With rev-vdW-DF2 with spin-orbit coupling, we obtain for parallel-stacked bilayer H-MoTe2 (AbA BcB) (with +1% biaxial strain applied, stacking notation starts at the bottom, capitals mark anions) (remark: not checked against measurements) a splitting between the two highest valence bands at K of 76 meV and an electrostatic potential offset Δφ of the upper layer relative to the lower (averaged over atomic positions) of -60.9 mV.

Calculations on 3R-stacked bilayer WS2 (AbA BcB) (with -1% biaxial strain applied, stacking notation starts at the bottom, capitals mark anions) with rev-vdW-DF2 with spin-orbit coupling (remark: not checked against measurements) yield a splitting between the two highest valence bands at K of 65 meV and an electrostatic potential offset Δφ of the upper layer relative to the lower (averaged over atomic positions) of -55.8 mV.

With HSE06 on r2SCAN+rVV10 geometries, we obtain for 3R-stacked bilayer MoSe2 (AbA BcB) (0.5 GPa out-of-plane compression, bottom-to-top site notation, anions capitalized) (remark: not checked against measurements) a splitting between the two highest valence bands at K of 59 meV and an electrostatic potential offset Δφ of the upper layer relative to the lower (averaged over atomic positions) of -51.6 mV.

Calculations on 3R-stacked bilayer MoS2 (AbA BcB) (4 GPa out-of-plane compression, bottom-to-top site notation, anions capitalized) with rev-vdW-DF2 with spin-orbit coupling (remark: not checked against measurements) yield a splitting between the two highest valence bands at K of 126 meV and an electrostatic potential offset Δφ of the upper layer relative to the lower (averaged over atomic positions) of -108.7 mV.

Calculations on a parallel bilayer of WSe2 in AbA BcB stacking (at -1% biaxial strain, sites lettered from the bottom, anions in capitals) with rev-vdW-DF2 with spin-orbit coupling (remark: not checked against measurements) yield a splitting between the two highest valence bands at K of 58 meV and an electrostatic potential offset Δφ of the upper layer relative to the lower (averaged over atomic positions) of -46.6 mV.